Calculated properties

transition-state theory on r2SCAN+rVV10 predicts that one NH3 molecule in densified amorphous SiO2 (at one cell's bottleneck, in a ring of 10 Si and 10 O atoms, centred 1.52 Å from the nearest atom of the undisturbed glass, closest contact H to O 1.79 Å) (remark: not checked against measurements; the glass is a bond-switching model; may hold only below about 10^5 Pa; one of the path's saddles is unconfirmed, so the barrier may be too low; a lower path may be missing; uncertain by an order of magnitude or more; a real film may be far more permeable) has a log10 of the permeability in mol/(m s Pa) (that cell's, dilute gas, 25 °C) of -34.4. transition-state theory on r2SCAN+rVV10 gives one NH3 molecule in organosilica glass (SiCOH) with Si:CH3 = 3:2 (model composition Si27C18O45H54) (bottleneck of one cell, d(center–nearest atom) = 1.89 Å in the unperturbed host, guest–host d_min = 1.87 Å for H···H) (remark: not checked against measurements; the glass is a bond-switching model; a lower path may be missing; uncertain by an order of magnitude or more; a real film may be far more permeable) a log10 of the permeability in mol/(m s Pa) (that cell's, dilute gas, 25 °C) of -23.2, a log10 of the permeability in mol/(m s Pa) (that cell's, dilute gas, 200 °C) of -20.3 and a log10 of the permeability in mol/(m s Pa) (that cell's, dilute gas, 400 °C) of -18.7.